compound	symmetry	case	functional	remark	result
Rb2AgCl7(1 0 0) slab	C2/m	film thickness 10.0 Å	MGGAC	-	ionization potential (IP) 6.53 eV
TaPd	P4/nmm	bismuth substituting for tantalum, on 1 of 16 sublattice sites	MVS	-	mean density of states in a window of roughly ±0.4 eV centred on EF 0.480 states/eV per atom
G-phase MnAl12	-	antimony substituting for manganese, on 1 of 4 sublattice sites	r2SCAN	-	lattice constant a 7.504 Å; average distance from the impurity site to the 12 nearest atoms 2.909 Å; ΔV_atom/V_atom 3.635 %
LaNiGe3	I4mm	silicon substituting for germanium (5-fold site), on 1 of 15 sublattice sites	MACE-MPA-0 (machine-learned potential)	-	substitution energy -0.06 eV
SrY3Zn4	P4/mmm	neutral yttrium vacancy (site 2 of 3), vs. pure elements, 32 atoms/cell	r²SCAN+SOC	doubtful: it includes the strain energy of another functional's geometry	defect formation enthalpy ΔHf 1.93 eV
Fe5CoGe6	P2/m	neutral iron vacancy (site 2 of 4), vs. pure elements, 24 atoms/cell	PBEsol	-	defect formation enthalpy ΔHf 0.89 eV
Pd7InSb2(1 0 0) slab	I4/mmm	film thickness 8.0 Å	r2SCAN	-	work function φ 4.47 eV
Mg3ZnIn4As4Se4	R3m	-	PET-OMat-S (machine-learned potential)	-	bulk elastic modulus 47 GPa
pyrite LiO2(0 0 1) slab	-	film thickness 9.6 Å	HSE06	-	calculated min. direct gap 1.846 eV
beta-Nb2C	P-31m	(10-10) surface, 20.2 Å film	r²SCAN+SOC	-	work function φ 3.52 eV
LiPbBr3	P21/m	copper substituting for lead, on 1 of 6 sublattice sites	HSE06	-	calculated max. energy gap near EF 2.036 eV; calculated ε(lowest unoccupied) − ε(highest occupied) 1.883 eV; total spin magnetic moment of the cell 1 Bohr magnetons; max. atomic spin moment ms 0.587 Bohr magnetons
In6SSe8	Cm	neutral indium vacancy (site 2 of 6), vs. pure elements, 45 atoms/cell	r²SCAN+D3(BJ)	doubtful: the cells may differ in a second way, such as a distortion that only some of them made, so their differences needn't come from the stated change	defect formation enthalpy ΔHf 3.91 eV
BaSrAl4O8	Imm2	H substituting for O (site 2 of 3), 6.25% H	DD-r²SCANH	-	calculated max. energy gap near EF 3.841 eV; calculated ε(lowest unoccupied) − ε(highest occupied) 3.299 eV; total spin magnetic moment of the cell 1 Bohr magnetons; max. atomic spin moment ms 0.156 Bohr magnetons
IrPt3Sb8	R-3	-	vdW-DF2	-	calculated energy band gap 0.00 eV
SrCuCrS3	P21/m	-	HSE06	-	calculated max. energy gap near EF 1.354 eV; calculated ε(lowest unoccupied) − ε(highest occupied) 1.354 eV; max. atomic spin moment ms 2.987 Bohr magnetons
NbCr2Se6	C2/m	isolated sheet, 1 layer thick	PBEsol+DMFT	-	calculated energy band gap 0.00 eV